Computed values

[r2SCAN+rVV10] AgZnPSe4 [I-4, tetragonal], (211) surface: surface energy σ = 0.43 J/m^2
[DFT (r2SCAN)] AgZn3 [R-3m, rhombohedral], (10-14) surface: surface energy σ = 0.64 J/m^2
[DFT (r2SCAN)] CaBe3O4 [P-62c, hexagonal], (10-10) surface (remark: perhaps lowered by a distortion): surface energy σ = 1.13 J/m^2
[r2SCAN+rVV10] Cs3RbTe3S3 [P1, triclinic], (11-2) surface (remark: perhaps lowered by a distortion): surface energy σ = 0.30 J/m^2
[DFT (r2SCAN)] NaGa3SnP4 [P3m1, trigonal], (11-20) surface: surface energy σ = 0.94 J/m^2
[DFT (r2SCAN)] LiLuSiO4 [Pnma], (110) surface: surface energy σ = 1.12 J/m^2
[r2SCAN+U] LiFe2CrRh2O8 [P43212, tetragonal], (102) surface (remark: may be polar): surface energy σ = 1.72 J/m^2
[DFT (r2SCAN)] Hg3Cd3In [I4mm, tetragonal], (107) surface: surface energy σ = 0.47 J/m^2